Simulation summary

[PBEsol+SOC] monoclinic Li₃CrH₆ (lithium chromium hydride) (C2/m): largest local magnetic moment (spin contribution) = 2.822 μ_B, maximum magnitude of the site-projected orbital moment = 0.014 μ_B